Simulation summary

With rev-vdW-DF2, we obtain for Rb substituting for K in KGeTe3 (P-1) (1 in 6) (remark: doubtful: it includes the strain energy of another functional's geometry) a substitutional energy of -0.1 eV.
Calculations on substitutional Ta on the Ni site in rhombohedral Ni3C (1/24 substitution) with SevenNet-0 (machine-learned potential) yield a substitutional energy of -0.9 eV.
Calculations on substitutional W on the Sr site in NaCl-type SrO (1/16 substitution) with revTPSS (remark: doubtful: it includes the strain energy of another functional's geometry) yield a substitutional energy of 7.0 eV.
Calculations on substitutional Ti on the Sc site (4-fold site) in CrSc2C2 (C2/m, no. 12) (1/12 substitution) with DFT-HSE06 yield a substitutional energy of -0.1 eV.
With PET-OMat-S (machine-learned potential), we obtain for substitutional Ga on the Al site (site 2 of 2) in Al2B3As3Sb2 (C2, no. 5) (1/10 substitution) a substitutional energy of 0.1 eV.
Calculations on substitutional Ge on the Ga site (site 3 of 4) in ordered Ga0.875Al0.125Sb (Amm2, no. 38) (1/14 substitution) with DFT-HSE06 (remark: doubtful: it includes the strain energy of another functional's geometry) yield a substitutional energy of 1.4 eV.
Calculations on substitutional Ni on the Co site in CoU (I2_13, no. 199) (1/16 substitution) with MACE-MPA-0+D3(BJ) (machine-learned potential) yield a substitutional energy of 0.2 eV.
With DFT-PBEsol, we obtain for substitutional Mn on the Cr site in CrCdRbCl6 (P312, no. 149) (1/6 substitution) a substitutional energy of 0.7 eV.
With DFT-r2SCAN, we obtain for substitutional Ta on the Nb site in WNbTiO8 (Amm2, no. 38) (1/4 substitution) (remark: doubtful: two programs disagree under PBEsol) a substitutional energy of -0.8 eV.
Calculations on substitutional As on the Se site (site 2 of 2) in ordered ZnS0.625Se0.375 (Pmm2, no. 25) (1/6 substitution) with DFT-PBEsol yield a substitutional energy of 2.0 eV.
With rMS-RPBEl, we obtain for substitutional Au on the Cu site in CuNb4Si (P4/mcc, no. 124) (1/4 substitution) (remark: doubtful: it includes the strain energy of another functional's geometry) a substitutional energy of -0.2 eV.
With WC, we obtain for S substituting for O (site 2 of 3) in BaSrRhO3 (C2/m) (1 in 18) (remark: doubtful: it includes the strain energy of another functional's geometry) a substitutional energy of 2.3 eV.
With MACE-MPA-0 (machine-learned potential), we obtain for substitutional Sr on the Ca site in AgLaCa2F8 (I4/mmm, no. 139) (1/4 substitution) a substitutional energy of -0.1 eV.
With r2SCAN+rVV10, we obtain for substitutional Zn on the Mg site in Pt2Mg (I4_1/amd, no. 141) (1/8 substitution) a substitutional energy of 0.8 eV.
Calculations on Cu substituting for Fe (site 2 of 4) in Hf3Fe8Sn (Cm) (1 in 24) with DFT-PBEsol yield a substitutional energy of 0.7 eV.
Calculations on Co substituting for Ni in Y5NiPb3 (P63/mcm) (1 in 4) with DFT-r2SCAN yield a substitutional energy of 0.7 eV.